Calculated properties

Formula	Space group	System	Method	RPBE adsorption energy of H [eV]
VAlGe	Fdd2	(113) surface	RPBE	-0.53